Calculated properties

| formula | system | functional | remark | ¹⁷O quadrupolar coupling constant C_Q [MHz] |
|---|---|---|---|---|
| a-InGaZnO4 (cooling rate 3 K/ps) | O atom (bonded to 2 Ga and 1 Zn; 3.18 Å from the defect) at an O vacancy holding one H (charge +1; as H on metal; the missing O was bonded to 2 Ga and 1 Zn; nearest metals Ga at 1.8 Å, Ga at 2.0 Å, Zn at 2.7 Å, Zn at 2.9 Å and Zn at 3.2 Å) | LAK on r2SCAN geometries | such values missed their lab check; a learned potential made the glass | 4.30 |